Calculated properties

Compound, System, Theory, Remark, Result
H-elimination step cyclo[C(CC)CCC(CH)CHCH]* → cyclo[C(C)CCC(CC)CHCH]* + H* on an Ru(10-15) slab, -, rev-vdW-DF2, this method missed its lab check, transition-state energy relative to the adsorbed reactant 0.84 eV
the reaction Ti(CH3CH(CH3)O)4(NH3)* → Ti(CH3CH(CH3)OH)(CH3CH(CH3)O)3(NH2)* on N/Ti-terminated TiN(100), -, r2SCAN+rVV10//rev-vdW-DF2, "the same calculation in rev-vdW-DF2 missed its lab check; only an estimate, as no saddle converged", transition-state energy relative to the adsorbed reactant 1.38 eV
CHOH_ads → HCO_ads + H_ads on silicon-terminated Mo3Si(110), -, RPBE//rev-vdW-DF2, -, transition-state energy relative to the adsorbed reactant 0.68 eV
CH4* → CH3* + H* over Rh(111) with a CH3 precoverage of 6.0 per nm², 1.01 nm² cell, optB88-vdW//rev-vdW-DF2, the same calculation in rev-vdW-DF2 missed its lab check on clean surfaces' barriers; the search may have missed a lower arrangement of the layer, "transition-state energy relative to the adsorbed reactant 0.69 eV; reverse reaction barrier with respect to separately adsorbed products 0.43 eV; E_TS relative to the gas-phase reactant 0.46 eV; change in apparent activation energy relative to the clean surface, both measured from the gas phase -0.07 eV"